Computed values

Q: What does PET-OMAD-S (machine-learned potential) give for rocksalt zirconium nitride (Fm-3m) (+1.5% strain applied along the [110] axis)?
A: The E_strain is 2.303 meV per atom and the uniaxial stress (tension positive) is 4.179 GPa.

Task: estimate the PBE result for ZrSiC2 (P3m1) (biaxially strained by -4.5% in the (0001) plane, cell otherwise fixed).
Answer: E_strain 65.23 meV per atom and mean biaxial stress (tension positive) -18.67 GPa

Q: What does PET-OMAD-S (machine-learned potential) give for C (Fd-3m) (+0.8% uniaxial strain along [001])?
A: The E_strain is 1.092 meV per atom and the uniaxial stress (tension positive) is 7.563 GPa.

Task: estimate the PBEsol result for ordered Mg0.5Zn0.5O (R-3m) (biaxially strained by +1.5% in the (11-20) plane, cell otherwise fixed).
Answer: E_strain 4.966 meV per atom and mean biaxial stress (tension positive) 5.781 GPa

Task: estimate the Tersoff (force field) result for wurtzite Si0.5Ge0.5 (P63mc) (biaxially strained by +3.6% in the (0001) plane, cell otherwise fixed).
Answer: E_strain 34.65 meV per atom and mean biaxial stress (tension positive) 6.699 GPa

Q: What does Stillinger-Weber (force field) give for cubic cadmium telluride (biaxially strained by -1.5% in the (110) plane, cell otherwise fixed)?
A: The E_strain is 3.307 meV per atom and the mean biaxial stress (tension positive) is -1.053 GPa.

Task: estimate the TPSS result for ordered Sn0.25Si0.75 (P-4m2) (-0.8% strain applied along the [100] axis).
Answer: E_strain 0.596 meV per atom and uniaxial stress (tension positive) -1.010 GPa

Q: What does revTPSS give for ordered Ga0.5Al0.5As (P3m1) (uniaxial [0001] strain of +3.6%, laterally clamped)?
A: The E_strain is 12.82 meV per atom and the uniaxial stress (tension positive) is 4.865 GPa.

Task: estimate the PET-MAD-S 1.6 (machine-learned potential) result for fluorite-type PtGa2 (Fm-3m) (-1% biaxial strain in the (110) plane).
Answer: E_strain 0.664 meV per atom and mean biaxial stress (tension positive) -0.728 GPa

Q: What does r²SCAN give for B1 magnesium sulfide (-1.5% strain applied along the [110] axis)?
A: The E_strain is 1.797 meV per atom and the uniaxial stress (tension positive) is -2.226 GPa.

Task: estimate the PBE result for rhombohedral antimony (under biaxial strain of +1% in the (0001) plane).
Answer: E_strain 1.857 meV per atom and mean biaxial stress (tension positive) 0.907 GPa

Q: What does GFN1-xTB (tight binding) give for zincblende aluminum arsenide (under biaxial strain of +1.6% in the (111) plane)?
A: The E_strain is 4.151 meV per atom and the mean biaxial stress (tension positive) is 1.905 GPa.

Q: What does EAM (force field) give for B2 cobalt aluminide (Pm-3m) (under biaxial strain of +1.5% in the (111) plane)?
A: The E_strain is 4.249 meV per atom and the mean biaxial stress (tension positive) is 3.320 GPa.

Q: What does PET-MAD-S 1.6 (machine-learned potential) give for fluorite-type LuH2 (Fm-3m) (+0.75% biaxial strain in the (001) plane)?
A: The E_strain is 0.777 meV per atom and the mean biaxial stress (tension positive) is 1.612 GPa.

Q: What does SevenNet-0 (machine-learned potential) give for L12 TiPd3 (+1.6% strain applied along the [001] axis)?
A: The E_strain is 1.197 meV per atom and the uniaxial stress (tension positive) is 1.597 GPa.

Q: What does PET-MAD-S 1.6 (machine-learned potential) give for Sr2ZnN2 (I4/mmm) (biaxially strained by +2.25% in the (001) plane, cell otherwise fixed)?
A: The E_strain is 8.679 meV per atom and the mean biaxial stress (tension positive) is 3.062 GPa.